{"formula": "Bi2O11Ti4", "sg": "C2/m, No. 12", "xc": "HSE06 hybrid DFT", "remark": "without LO-TO splitting", "highest-frequency Γ mode without LO–TO splitting [1/cm]": 918}
{"formula": "O6V2Zn", "sg": "Amm2, No. 38", "xc": "MACE-MPA-0 (machine-learned potential)", "VRH shear modulus G [GPa]": 19.19, "Hill-averaged Young's modulus [GPa]": 52.21, "Hill-averaged Poisson ratio": 0.361, "aggregate compressional wave velocity V_P [km s⁻¹]": 5.357, "aggregate shear-wave velocity V_S [km s⁻¹]": 2.501, "Debye characteristic temperature from elastic data [K]": 333.9}
{"formula": "Co4Rh", "sg": "R-3m, No. 166", "xc": "PBEsol+DMFT", "maximum PM-phase persistent d-shell moment [μB]": 0.854, "maximum short-time (τ = 0) d-shell moment [μB]": 1.660, "quasiparticle mass enhancement 1/Z": 2.277}
{"formula": "C2WZr", "sg": "P-6, No. 174", "xc": "DFT (PBEsol)", "ΔE_f [eV atom⁻¹]": -0.04}
{"formula": "O3RaZr", "sg": "Pm-3m, No. 221", "xc": "r2SCAN meta-GGA", "theoretical density [g/cm3]": 7.928, "mean NN distance [Å]": 2.298, "unit-cell parameter a [Å]": 4.245, "average Zr-site bond length (6 nearest neighbors) [Å]": 2.123}
{"formula": "CuZn2Ge", "sg": "P63/mmc", "case": "on the lattice of IrZn2Ge", "xc": "r2SCAN meta-GGA", "average DOS within approximately ±0.2 eV of the Fermi level [states/eV per atom]": 0.301}
{"formula": "TaRuFeZn", "sg": "F-43m", "xc": "HSE06 hybrid DFT", "average DOS within approximately ±0.2 eV of the Fermi level [states/eV per atom]": 0.766, "degree of spin polarisation around E_F [%]": -32.49, "maximum local spin moment [μB]": 2.891}
{"formula": "Al5P2AsN2", "sg": "I-4m2", "case": "at 3 GPa", "xc": "r²SCAN+D4", "remark": "without LO-TO splitting", "highest-frequency Γ mode without LO–TO splitting [1/cm]": 635}